hybrid DFT (HSE06) predicts that the (100) surface of Pb2SnSe2Te (Imm2) (4.4 Å film) has an ionization potential of 4.85 eV.

DFT (r2SCAN) gives a (100) slab of KCu3S2 (C2/m) (13.2 Å film) an ionization potential of 3.39 eV.

PW91 predicts that the (100) surface of In2TeS (Pmn21) (4.2 Å film) has an ionization potential of 5.28 eV.

PBE0@PBE gives a (010) slab of CdSb-type ZnSb (3.8 Å film) an ionization potential of 5.33 eV.

PBE+D3(BJ) predicts that a (100) slab of matlockite-type BaFI (P4/nmm) (6.9 Å film) has an ionization potential of 4.79 eV.

DFT-PBE gives a (111) slab of c-Si (9.5 Å film, hydrogen-capped) an ionization potential of 4.84 eV.

DFT (LDA) gives an isolated sheet of PbBr2 (P6_3mc) (3 layers) (remark: doubtful) an ionization potential of 6.82 eV.

Measurements on MgO (Fm-3m) find an ionisation energy of 6.7 eV (MIES). DFT-PBEsol gives a (001) slab of rock salt MgO (8.4 Å film) an ionization potential of 5.28 eV.